{"compound": "reaction HCOOH* → HCOO* + H* on Ru(101̄5) precovered with 1.2 DMBD per nm²", "system": "1.69 nm² cell, dmbd: 2,3-dimethylbutadiene", "method": "optB88-vdW//rev-vdW-DF2", "remark": "the same calculation in rev-vdW-DF2 missed its lab check on clean surfaces' barriers; an adsorbed state may be short-lived", "activation barrier from the adsorbed reactant [eV]": 0.44}
{"compound": "CoH(PF₃)₄* → CoH(PF₃)₃* + PF₃* on Co/Si-terminated CoSi₂(110)", "method": "RPBE//rev-vdW-DF2", "remark": "the reactant is unbound in this method, so this means little", "activation barrier from the adsorbed reactant [eV]": 1.74}
{"compound": "reaction Ir(MeCp)(cod)* → Ir(cyclo[C(CH2)CHCHCHCH])(cod)* + H* on Ir(111) precovered with 5.6 CO per nm²", "system": "1.61 nm² cell, cod: 1,5-cyclooctadiene", "method": "r2SCAN+rVV10//rev-vdW-DF2", "remark": "the same calculation in rev-vdW-DF2 missed its lab check on clean surfaces' barriers", "activation barrier from the adsorbed reactant [eV]": 0.64, "energy of the transition state less that on the clean surface, both relative to the gas [eV]": 0.28}
{"compound": "SiH₃N(CH₃)₂(ad) → SiH₂N(CH₃)₂(ad) + H(ad) on Ni/Si-terminated NiSi(111) precovered with CO at 8.6 × 10¹⁴ cm⁻²", "system": "periodic surface cell of 1.16 square nanometres", "method": "rev-vdW-DF2", "remark": "this method missed its lab check on clean surfaces' barriers; the surface itself rearranges; the barrier may be too high, as the path starts above the reactants' lowest state; the layer rearranges into a higher form than its reference, and a lower one may exist", "activation barrier from the adsorbed reactant [eV]": 0.90}
{"compound": "reaction Ni(CH2CHCH2)(Cp)* → Ni(cyclo[CCHCHCHCH])(CH2CHCH2)* + H* on Al-terminated NiAl(100)", "method": "optB88-vdW//rev-vdW-DF2", "remark": "the same calculation in rev-vdW-DF2 missed its lab check", "activation barrier from the adsorbed reactant [eV]": 1.18, "energy of the transition state relative to the gas-phase reactant [eV]": -2.61}
{"compound": "Ta(CH₃)₃Cl₂(ads) → Ta(CH₂)(CH₃)₂Cl₂(ads) + H(ads) on TaSi₂(101̄2) (Si termination, Si precoverage 11.8 nm⁻²)", "system": "periodic surface cell of 1.53 square nanometres", "method": "optB88-vdW//rev-vdW-DF2", "remark": "the same calculation in rev-vdW-DF2 missed its lab check on clean surfaces' barriers; the surface itself rearranges; only an estimate, as no saddle converged", "activation barrier from the adsorbed reactant [eV]": 1.52, "energy of the transition state relative to the gas-phase reactant [eV]": 0.64, "energy of the transition state less that on the clean surface, both relative to the gas [eV]": 1.20}
{"compound": "reaction Al(CH3CH(CH2)CH3)3* → Al(CH3CH(CH2)CH3)2* + CH3CH(CH2)CH3* on Al-terminated RuAl(100) precovered with 1.2 chd per nm²", "system": "1.61 nm² cell, chd: 1,3-cyclohexadiene", "method": "RPBE//rev-vdW-DF2", "remark": "the path may rise further; only an estimate, as no saddle converged; the reactant is unbound in this method, so this means little", "activation barrier from the adsorbed reactant [eV]": 0.39}
{"compound": "dissociation of adsorbed N₂O into adsorbed NO and N on CH₂CHCH₂-precovered Rh(111) (3.0 CH₂CHCH₂ per nm²)", "system": "periodic surface cell of 1.01 square nanometres", "method": "optB88-vdW//rev-vdW-DF2", "remark": "the same calculation in rev-vdW-DF2 missed its lab check on clean surfaces' barriers", "activation barrier from the adsorbed reactant [eV]": 0.29, "reverse activation barrier from the separately adsorbed products [eV]": 1.97, "energy of the transition state relative to the gas-phase reactant [eV]": -0.51, "energy of the transition state less that on the clean surface, both relative to the gas [eV]": -0.13}